1. a-InGaZnO4 (low density, 4.75 g/cc), In atom (neighbours O at 2.11, 2.11 and 2.14 Å; nearest metal Zn at 3.33 Å; 2.36 Å from the defect) with the most spin in its sphere at an O vacancy (charge +1; the missing O was bonded to 1 In, 1 Ga and 2 Zn; nearest metals Zn at 2.1 Å, Ga at 2.2 Å, In at 2.4 Å, Zn at 2.9 Å and Zn at 2.9 Å): r²SCAN (remark: a learned potential made the glass; this form is never the stable one in HSE06) local s spin magnetization inside the PAW sphere 0.210 electrons, np↑ − np↓ within the atomic PAW sphere 0.096 electrons, d component of the site-projected spin magnetisation (PAW sphere) -0.002 electrons